Computed values

Crystal  Space group  Case  Theory  Remark  Result
MnZnGa4O8  F-43m  -1% biaxial strain in the (111) plane  r2SCAN  -  volume 10.5 Å³/atom
Fe5Ni6Al  Immm  -  EAM (force field)  -  lowest optical phonon at the zone centre (negative if imaginary) 94.85 cm⁻¹
Si3NbO8  Cmmm  -  PBEsol  -  density 4.818 g/cm³; mean distance to the nearest neighbour 1.847 Å; lattice constant b 9.677 Å; lattice constant c 2.753 Å; mean distance from the Si site to its 8 nearest neighbours 2.046 Å
CdPb3S2SeTe  I4mm  on the lattice of MgPb3S2SeTe  SCAN+rVV10  -  density of states within about 0.4 eV of the Fermi level 0.098 states/eV per atom
CdHgZn2Te4  Cm  +1% biaxial strain in the (001) plane, other dimensions held  r2SCAN  -  energy relative to the unstrained cell 1.842 meV/atom; mean in-plane stress, positive in tension 0.971 GPa
Ba2Cd4InSi3  P-4m2  -  PET-OMat-S (machine-learned potential)  without LO-TO splitting  highest zone-center phonon 262 cm-1
ZnVAlO4  Imma  spins ferromagnetic  PBEsol  -  magnetic moment 0.29 μB/atom
Bi2O2Se  I4/mmm  +1.5% shear strain between [001] and [100]  HSE06  -  calculated band gap 1.14 eV